Computed values

tetragonal CaCuGeSi2 (I4mm, No. 107); r2SCAN meta-GGA; formation energy per atom: -0.25 eV/atom
orthorhombic Sc3AlN4 (Cmmm, No. 65), ε_biax = -1.5% in the (001) plane, all other strains zero; r2SCAN meta-GGA; mean NN distance: 2.155 Å; minimum first-shell coordination distance d_min of Sc: 2.181 Å; maximum distance from Sc to its first-shell neighbors: 2.243 Å
hexagonal LiClF2 (P63/mmc, No. 194); mBJ; theoretical minimum direct band gap: 4.115 eV
hexagonal vanadium digermanide (VGe2) (P6222, No. 180); DFT (PBEsol); electronic density of states near the Fermi level (within about 0.4 eV): 0.524 states/eV per atom
cubic WFe3 (Pm-3m, No. 221); HSE06 hybrid DFT (remark: doubtful: the cell isn't fully relaxed); frequency of the lowest Γ-point optical mode (negative values denote imaginary frequencies): 186.4 cm⁻¹
monoclinic Hg3SSe2 (C2/c, No. 15); r2SCAN meta-GGA; density: 7.838 g/cm^3; mean NN distance: 2.431 Å; unit-cell parameter a: 7.413 Å; b lattice parameter: 13.42 Å; lattice parameter c: 7.377 Å; angle between the a and c axes of the conventional cell: 113.9 deg
monoclinic SrOBr (C2/m, No. 12); r2SCAN+D3(BJ) (remark: without LO-TO splitting); highest phonon wavenumber at q = 0 (without LO–TO splitting): 854 cm⁻¹
trigonal RbCsZn2As2 (P-3m1, No. 164); HSE06 hybrid DFT; elastic constant C13: 7.64 GPa; elastic constant C33: 48.31 GPa; elastic constant C44: 13.88 GPa; Poisson's ratio νH in the Hill approximation: 0.216; speed of sound (longitudinal, polycrystalline): 3.667 km/s; polycrystalline transverse sound velocity: 2.208 km/s